First-principles data

2H-molybdenum disulfide [P6$_{3}$/mmc], vacancy–titanium defect pair (Vac$_{S}$–Ti$_{Mo}$), 2H polytype, at the measured lattice, charge 0
functional: r2SCAN meta-GGA
remark: such values missed their lab check, which had only other elements; the ground state's spin is unsure
initial-state Mo 3d core-level binding-energy shift relative to the perfect crystal, averaged over 2 atoms 4.0 Å from the defect center: -0.23 eV
initial-state S 2p core-level binding-energy shift relative to the perfect crystal, averaged over 2 atoms 4.1 Å from the defect center: -0.09 eV